DFT results

formula, space group, case, method, density of states within about 0.4 eV of the Fermi level [states/eV per atom]
Ca1 Sb4 Sr1, "P-1, no. 2", "+1% biaxial strain in the (001) plane, other dimensions held", AM05, 0.318